r2SCAN+rVV10 run on monoclinic BaHPSr (P21/c, #14) finished: bulk modulus = 35 GPa
r2SCAN+U run on MgMnAl2O6 (R3) finished: energy of formation = -2.85 eV per atom
r2SCAN+rVV10 run on monoclinic Ir4RuSe4Te6 (C2/m, #12) finished: bulk modulus = 107 GPa
DFT-r2SCAN run on AgSi2As3 (Cmc21), (100) surface finished: ionization potential = 5.20 eV
DFT-r2SCAN run on Sc2CuN (I4mm) finished: shear modulus = 82 GPa, Young's modulus = 205 GPa
Boltzmann equation in r2SCAN run on monoclinic Al6Ni5O14 (C2/m, #12), temperature: 300 finished: mean width of the phonons, as a share of their frequency, at 300 K by the Boltzmann equation in r2SCAN = 1.12 %, share of the lattice thermal conductivity that is tunnelling between modes at 300 K by the Boltzmann equation in r2SCAN = 4.15 %
DFT-HSE06 run on cubic AsBiO3 (P213, #198) finished: net moment = 0.00 μB per atom
r2SCAN's bands fitted to HSE06's (with spin-orbit coupling) run on Tl2InGaTe4 (P4/nbm), temperature: 600, bands: hse06, carriers: electrons, doping: 19 finished: band gap of the bands used, in HSE06 with spin-orbit coupling = 0.80 eV
r2SCAN+U+rVV10 run on tetragonal CuLiO2 (I41/amd, #141) finished: bulk modulus = 146 GPa
DFT-r2SCAN run on orthorhombic Cu2SSe2Si (Cmc21, #36) finished: density = 4.90 g/cm³, energy above competing phases = 32 meV/atom, cohesive energy = 3.81 eV/atom
DFT-PBEsol run on monoclinic C4TiV4 (C2/m, #12) finished: density = 5.63 g/cm³, energy above competing phases = 12 meV/atom, states at Fermi level = 0.41 per eV per atom
DFT-r2SCAN run on cubic InSbZr6 (Pm-3, #200) finished: largest atomic moment = 0.15 μB, magnetisation = 0.12 T, size of the spin polarisation at Fermi level = 8 %, lead of parallel spins over the best other order = 6 meV per magnetic atom